DFT results

cluster of 2 rhodium atoms on the (101) face of α-cristobalite SiO2 bearing 4.9 silicon-bound CH3 groups per square nanometer | r2SCAN+rVV10 (remark: this method missed its lab check; reactions weren't searched for, so a lower one may exist) | energy of a form that breaks surface bonds, relative to the lowest intact form: -1.88 eV
4-atom W cluster on the TiN(111) surface terminated with a monolayer of F substituting for the next N layer | r2SCAN+rVV10 (remark: a lower structure may have been missed; an idealized termination; this method missed its lab check; reactions weren't searched for, so a lower one may exist) | energy of a form that breaks surface bonds, relative to the lowest intact form: -7.31 eV